Simulation summary

[r²SCAN] wurtzite gallium(III) nitride, Ga(N), net spin 1 μB at charge +3 and 2 μB at charge +2, in a metastable form at charge +2 (remark: one charge is never the lowest (negative U); this method missed its lab check): (3+/2+) triple donor level above the valence band = 0.31 eV, (3+/2+) triple donor level below the conduction band = 2.06 eV
[r2SCAN + Landauer transport] Sn at the Σ9 (114)[1-10] symmetric tilt grain boundary in bcc Mo, substituting for Mo, 2.37 solute atoms per nm² (remark: this method missed its lab check on pure metals' clean boundaries; may not be converged): Δγ_GB (specific resistance change from the clean GB) = 0.037 fΩ m², RA product = 0.928 fΩ m², ⟨R⟩, average electron reflection probability = 53.3 %, Landauer conductance per unit area = 0.5741 ×10¹⁵ S/m²
[ωB97M-V//ωB97X-D3(BJ)] gaseous Sn(O2CH)2, name: bis(formato)tin: E(cation, optimized) − E(cation, neutral geometry) = -0.47 eV
[r2SCAN on r2SCAN+rVV10 geometries] F-terminated amorphous SiO₂ (4.1 F nm⁻²), surface O atom (bonded to Si, and to C of the adsorbate; 0.9 Å below the adsorbate-free surface's top heavy atom) beside reacted acetone (inserted into a surface Si-O bond), coverage 0.69 per nm² (remark: one small patch, and a learned potential made the glass; the surface is metastable, as it has a lower form; other products may be lower): ground-state Bader charge of O = -1.41 e, Bader charge on core-ionised O, counting the hole's positive charge = -0.79 e
[GGA-PBEsol] F interstitial in an electrode/dielectric/electrode stack of amorphous HfO₂ between Ti₃AlC(001), 1.7 Å from the electrode's outer plane at interface 1, 7.2×10¹³ per cm² (remark: one site in one model): electron transfer to the electrode from the defect (QTAIM/Bader), number of electrons = -0.29, fluorine Bader charge = -0.80 e
[r²SCAN] low-density amorphous InGaZnO₄ (5.53 g/cm³), In atom (bonded to 5 O; 2.68 Å from the defect) at an O vacancy holding two H (charge +2; as one H on metal and a hydroxyl; the missing O was bonded to 1 In, 1 Ga and 1 Zn; nearest metals Zn at 1.9 Å, In at 2.1 Å, Ga at 2.7 Å, Zn at 3.4 Å and Zn at 3.4 Å) (remark: such values missed their lab check, which had only other elements; a learned potential made the glass): ¹¹⁵In quadrupolar coupling constant C_Q = 386 MHz, asymmetry parameter η of the electric field gradient tensor = 0.59
[HSE06-D3//r2SCAN+rVV10] GaMe3 adsorbed on Ge(100)-(2×1), with one OH and one H on each dimer, and every OH on the same side of the row, coverage 0.78 per nm², intact (remark: not checked against measurements; at best metastable, as a reacted form is lower in r2SCAN+rVV10): ΔE_ads (negative means binding) = -1.05 eV
[HSE06-D3(BJ)//r2SCAN+rVV10] otherwise H-terminated Si(001)-2×1 with +1.5% in-plane strain, reaction Cl* + H* → HCl(g) (recombinative desorption) with one atom from each of two neighbouring top atoms that aren't dimerised (SiH-Cl and SiH-H), 2.44 nm² cell (remark: not checked against measurements): net reaction energy to the desorbed, separated products = 0.96 eV, ΔE_rxn (adsorbed products, before desorption) = 0.78 eV, desorption energy of the gaseous product = 0.18 eV
[HSE06 ΔSCF on r2SCAN+rVV10 geometries] hydroxylated m-HfO₂(-111) slab with 2.3 singly coordinated and 2.3 bridge-bonded OH groups per nm² of surface, C atom (bonded to 3 H and Si; one of 6 alike) of intact adsorbed SiMe3(NHSiMe3), coverage 0.76 per nm² (remark: its lab check passed, but had no case like this): C 1s core-electron binding energy (CEBE) from the adsorbate-free substrate's vacuum level on a scale anchored to one measured line = 289.33 eV
[ωB97M-V//ωB97X-D3(BJ)] the gas-phase dissociation Pt(CO)2(CNMe)⁺ → Pt(CO)2⁺ + CNMe, CNMe: methyl isocyanide (remark: not checked against measurements; far from the other functionals): 0 K dissociation energy = 2.52 eV
[RPBE] B at the Ir(111)/Ti(0001) coincidence interface, one solute atom per 1.02 nm², matched at 16:13 surface cells, rotated by 13.9°, Ti strained by 2.7% and 2.7% (remark: the same calculation in r2SCAN missed its lab check; an idealized interface, with no sites tried inside the Ti; the interface's composition is only metastable; the conductor would break within itself first): free-surface minus interface segregation energy per solute atom (Rice-Wang, negative = embrittling), with the solute on the Ir fracture surface = 0.07 eV
[ωB97M-V/C-PCM//B3LYP-D4] H₂O₂ + GeH₂(GeH₃)₂ → GeH(OOH)(GeH₃)₂ + H₂ (in water), undissociated molecules at 1 mol/L in pure water, no explicit solvent (remark: checked against only a few measurements): Gibbs free energy of reaction at 25 °C = 10.9 kJ/mol
[r²SCAN] amorphous In-Zn oxide (In:Zn = 1:3), In atom (bonded to 5 O; 3.92 Å from the defect) at interstitial H (charge -1; as H on metal; nearest metals Zn at 1.6 Å, Zn at 1.7 Å, In at 2.7 Å, Zn at 2.7 Å and In at 2.8 Å) (remark: not checked against measurements; a learned potential made the glass; usually not the lowest form at this charge; without the cell's charged background, about 0.2 eV higher per unit of positive charge; with the core hole its sign may differ): initial-state In 1s core-level binding energy shift relative to the In average in the defect-free film = -0.03 eV, initial-state chemical shift of the In 1s XPS binding energy from the same atom's defect-free value = -0.22 eV
[DD-PBE0] interstitial oxygen in amorphous Ga₂O₃, at a site where it rests at charge 0 as a peroxide ion, with O bonded to Ga at 1.97 Å, Ga at 2.01 Å, and O bonded to Ga at 1.88 Å, Ga at 2.12 Å (remark: a learned potential made the glass; not checked against measurements, and a related check on crystals missed; a single hole may be bound too weakly; one site in one model): (0/-) acceptor level below the conduction band = 1.89 eV, (-/2-) double acceptor level below the conduction band = 2.88 eV, acceptor ionization energy (0/-) = 3.09 eV, (-/2-) double acceptor level above the valence band = 2.10 eV
[r2SCAN+rVV10] amorphous Al₂O₃ with 7.2×10¹⁴ OH/cm², reaction O-H* + GeH4 → O-GeH3* + H2, 1.11 nm² cell (remark: one patch of a glass that a learned potential made; other bonds change too; the slab has a lower form): Bader partial charge on the reacting Ge atom in the transition-state structure = 1.60 e
[PBEsol on HSE06 geometries] beta-silicon nitride, Si(N), charge +2, spin 1/2, on the N site with 3 Si at a mean 1.73 Å, about C1 symmetry, nucleus: Si with 3 N at 1.69 to 1.72 Å and 1 Si at 2.21 Å, 2.21 Å from the atom with the most spin: ∫(ρ↑ − ρ↓) dV over the atom's Voronoi cell = 0.026 electrons